Compound; Case; Functional; Remark; ⁹¹Zr anisotropic hyperfine coupling constant b (A∥ = a + 2b) [MHz]
m-ZrO2; pair made of N substituting for O and F substituting for O, charge -1, spin 1/2, on the O site with 4 Zr at a mean 2.21 Å and the O site with 3 Zr at a mean 2.09 Å, about C1 symmetry, nucleus: Zr with 6 O at 2.10 to 2.30 Å and 1 F at 2.18 Å, with the most spin; DD-PBE0 on HSE06 geometries; "hardly checked against measurements for such a metal; the orbital term is left out, and may be large; the isotropic part lacks core polarization"; -10.5